When the reaction cyclo[CH(CH(CH3)2)CH2CH2CH(CH3)CH2CH2]* → cyclo[C(CH(CH3)2)CH2CH2CH(CH3)CH2CH2]* + H* on Ru(0001) is calculated with harmonic transition-state theory on r²SCAN+rVV10//rev-vdW-DF2 (remark: the same calculation in rev-vdW-DF2 missed its lab check on barriers), the log10 of the forward rate constant in s⁻¹ at 200 °C is 4.3, the log10 of the forward rate constant in s⁻¹ at 300 °C is 5.8, the log10 of the forward rate constant in s⁻¹ at 400 °C is 6.9, the log₁₀(k_−1/s⁻¹), reverse step, per site with θ = 1 for each reacting adsorbate, T = 300 °C is 5.9 and the base-10 logarithm of the reactive sticking coefficient at 300 °C is 0.0.
When the reaction PhEt* + O* → cyclo[C(CHCH3)CHCHCHCHCH]* + OH* on Mo(111) (PhEt: ethylbenzene) is calculated with harmonic transition-state theory on RPBE//rev-vdW-DF2, the log₁₀(k_1/s⁻¹), forward step, per site with θ = 1 for each adsorbed reactant, T = 200 °C is 7.2, the log₁₀(k_1/s⁻¹), forward step, per site with θ = 1 for each adsorbed reactant, T = 300 °C is 8.2, the log₁₀(k_1/s⁻¹), forward step, per site with θ = 1 for each adsorbed reactant, T = 400 °C is 8.9 and the log₁₀(k_−1/s⁻¹), reverse step, per site with θ = 1 for each reacting adsorbate, T = 300 °C is 8.0.